Calculations on TlSn₂Br₅ (Fmmm, No. 69) with DFT-HSE06 yield a calculated widest gap near the Fermi level of 2.990 eV and a calculated gap between filled and empty levels of 2.990 eV.
With WC, we obtain for a silver substitutional on magnesium (Ag_Mg) in wurtzite magnesium selenide (P6₃mc, No. 186) (substituted fraction x = 1/24) (remark: doubtful: it includes the strain energy of another functional's geometry) a substitution energy of 3.68 eV.
In the lab, AlAs (F-43m) shows a smallest direct gap of 3.1 eV (300 K, at Gamma). Calculations on B3 aluminum arsenide with DFT-PBEsol yield a calculated smallest direct gap of 1.883 eV.
Calculations on the (100) ordered In₀.₂₅Ga₀.₇₅ surface (I4/mmm, No. 139) (6.1 Å thick film) with DFT-HSE06 (remark: doubtful: it includes the strain energy of another functional's geometry) yield a surface energy of 0.51 J/m2.
With DFT-HSE06, we obtain for the (101̄0) HfMoAs surface (P6̄2m, No. 189) (18.3 Å thick film) (remark: doubtful: it includes the strain energy of another functional's geometry) a surface energy of 2.21 J/m2.
With SevenNet-l3i5 (machine-learned potential), we obtain for the (100) surface of CaNiAgGe (P4/nmm) (3.9 Å film) a surface energy of 0.69 J/m2.
Calculations on a (001) film of MgScNi (about 8 Å thick (on the ordered crystal's own axes)) with MS-PBEl yield a density of states within about 0.2 eV of the Fermi level of 0.873 states/eV per atom.
With PET-OMAD-S (machine-learned potential), we obtain for a gold substitutional on copper (Au_Cu) in Zr₂CuS₄ (I4₁/amd, No. 141) (substituted fraction x = 1/4) a substitution energy of 1.00 eV.
Calculations on an indium substitutional on silver (In_Ag) (site 1 of 3) in SrAg₆As₂ (P4/mmm, No. 123) (substituted fraction x = 1/24) with DFT-HSE06 yield a substitution energy of -0.40 eV.
Calculations on Co substituting for Ni in InNiSn (F-43m) (1 in 8) with PET-OMat-S (machine-learned potential) yield a substitution energy of 0.52 eV.
Calculations on the (100) IrSbS surface (Pca2₁, No. 29) (12.1 Å thick film) with r2SCAN+D3(BJ) yield a calculated smallest direct gap of 0.509 eV.
With HSEsol, we obtain for the (112̄0) BaPdAg₂ surface (R3̄m, No. 166) (9.3 Å thick film) a density of states within about 0.2 eV of the Fermi level of 0.420 states/eV per atom.